DFT results

DFT-PBEsol run on Zn5S4Te in I-4m2 finished: elastic constant C13 = 57.87 GPa, elastic constant C33 = 94.64 GPa, elastic constant C44 = 41.59 GPa, Poisson's ratio (Hill average) = 0.308, longitudinal speed of sound in a polycrystal = 4.934 km/s, transverse speed of sound in a polycrystal = 2.599 km/s
DFT-PBEsol run on TaNi2Cu intermetallic in I4/mmm, tetragonal finished: elastic constant C13 = 193.0 GPa, elastic constant C33 = 309.0 GPa, elastic constant C44 = 117.6 GPa, Drude plasma energy (mean over directions) = 2.680 eV, Drude plasma energy (in the basal plane) = 2.839 eV, Drude plasma energy (along c) = 2.329 eV
DFT-PBEsol run on MgZn4Te5 in I-4m2 finished: elastic constant C13 = 37.89 GPa, elastic constant C33 = 66.41 GPa, elastic constant C44 = 25.42 GPa, Poisson's ratio (Hill average) = 0.312, longitudinal speed of sound in a polycrystal = 3.736 km/s, transverse speed of sound in a polycrystal = 1.954 km/s
SOGGA run on cesium potassium zinc antimonide Cs2K2ZnSb2 in R-3m, rhombohedral finished: elastic constant C13 = 4.30 GPa, elastic constant C33 = 32.47 GPa, elastic constant C44 = 4.09 GPa, Poisson's ratio (Hill average) = 0.276, longitudinal speed of sound in a polycrystal = 2.446 km/s, transverse speed of sound in a polycrystal = 1.361 km/s
DFT-HSE06 run on MgCu2In in P4/mmm finished: elastic constant C13 = 69.51 GPa, elastic constant C33 = 97.57 GPa, elastic constant C44 = 52.84 GPa, Poisson's ratio (Hill average) = 0.315, longitudinal speed of sound in a polycrystal = 4.253 km/s, transverse speed of sound in a polycrystal = 2.211 km/s
HISS+SOC run on Na2HfSeO6 in R-3 finished: elastic constant C13 = 105.6 GPa, elastic constant C33 = 296.9 GPa, elastic constant C44 = 82.14 GPa, Poisson's ratio (Hill average) = 0.268, longitudinal speed of sound in a polycrystal = 6.978 km/s, transverse speed of sound in a polycrystal = 3.928 km/s
HISS run on indium gallium aluminum phosphide InGa4AlP6 in P3m1, trigonal finished: elastic constant C13 = 44.66 GPa, elastic constant C33 = 192.1 GPa, elastic constant C44 = 49.56 GPa, Poisson's ratio (Hill average) = 0.246, Vickers hardness (empirical estimate) = 8.495 GPa, longitudinal speed of sound in a polycrystal = 6.444 km/s
DFT-PBEsol run on Na2AgAsS4 in I-4, tetragonal finished: elastic constant C13 = 23.52 GPa, elastic constant C33 = 30.70 GPa, elastic constant C44 = 10.63 GPa, longitudinal speed of sound in a polycrystal = 3.692 km/s
DFT-HSE06 run on silver zinc fluoride Ag2ZnF4 in I-4, tetragonal finished: elastic constant C13 = 20.76 GPa, elastic constant C33 = 31.14 GPa, elastic constant C44 = 3.69 GPa, Poisson's ratio (Hill average) = 0.445
DFT-PBEsol run on Sr2CuAuO4 in P4/mmm finished: elastic constant C13 = 52.66 GPa, elastic constant C33 = 137.8 GPa, elastic constant C44 = 15.49 GPa, largest spin moment on one atom = 0.051 μB, Poisson's ratio (Hill average) = 0.332, longitudinal speed of sound in a polycrystal = 4.356 km/s
DFT-PBEsol run on strontium gallium aluminum sulfide SrGaAlS4 in P4/nbm, tetragonal finished: elastic constant C13 = 18.36 GPa, elastic constant C33 = 115.9 GPa, elastic constant C44 = 21.48 GPa, Poisson's ratio (Hill average) = 0.245, longitudinal speed of sound in a polycrystal = 4.665 km/s, transverse speed of sound in a polycrystal = 2.713 km/s
DFT-PBEsol run on magnesium cadmium zinc oxide Mg2CdZnO4 in I-42m, tetragonal finished: elastic constant C13 = 109.8 GPa, elastic constant C33 = 132.5 GPa, elastic constant C44 = 59.33 GPa, Poisson's ratio (Hill average) = 0.367, longitudinal speed of sound in a polycrystal = 5.964 km/s, transverse speed of sound in a polycrystal = 2.732 km/s
DFT-PBEsol run on strontium gallium indium sulfide SrGaInS4 in P4/nbm, tetragonal finished: elastic constant C13 = 16.42 GPa, elastic constant C33 = 115.1 GPa, elastic constant C44 = 17.47 GPa, Poisson's ratio (Hill average) = 0.255, longitudinal speed of sound in a polycrystal = 4.025 km/s, transverse speed of sound in a polycrystal = 2.307 km/s
DFT-PBEsol run on ordered RhZn0.5Mg0.5 in P4/mmm, tetragonal finished: elastic constant C13 = 121.0 GPa, elastic constant C33 = 212.9 GPa, elastic constant C44 = 97.88 GPa, Drude plasma energy (mean over directions) = 6.515 eV, Drude plasma energy (in the basal plane) = 6.789 eV, Drude plasma energy (along c) = 5.927 eV
DFT-PBEsol run on Rh3CoGa2 intermetallic in P-3m1, trigonal finished: elastic constant C13 = 152.8 GPa, elastic constant C33 = 355.7 GPa, elastic constant C44 = 78.25 GPa, largest spin moment on one atom = 1.871 μB, Poisson's ratio (Hill average) = 0.341, longitudinal speed of sound in a polycrystal = 5.534 km/s
DFT-PBEsol run on Hf2VIn intermetallic in P4/mmm, tetragonal finished: elastic constant C13 = 103.2 GPa, elastic constant C33 = 140.6 GPa, elastic constant C44 = 77.42 GPa, Drude plasma energy (mean over directions) = 3.800 eV, Drude plasma energy (in the basal plane) = 4.328 eV, Drude plasma energy (along c) = 2.421 eV